First-principles data

adsorbate-free W(110), surface W atom (bonded to 10 W, and to O and C of the adsorbate; level with the adsorbate-free surface's top heavy atom; one of 2 alike) beside reacted COS (split into CO (on W) and S (on W)), at a coverage of 0.88/nm² / r2SCAN on r2SCAN+rVV10 geometries (remark: other products may be lower) / Bader charge of W (ground state) 0.25 e / Bader charge of W (with the core hole, counting its charge) -0.31 e / range of the initial-state W 4f7/2 shifts over the like atoms (highest less lowest) 0.13 eV